Crystal	Space group	Functional	Lattice constant a [Å]	Lattice constant c [Å]	Density [g/cm³]	Mean distance to the nearest neighbour [Å]
BaAg2InSe4	I-42m	DFT (r2SCAN)	7.274	8.289	5.934	2.718